Pb$_{2}$AlNbO$_{6}$ (space group Fm-3m) by MS-B86bl => effective mass of electrons 0.58 mₑ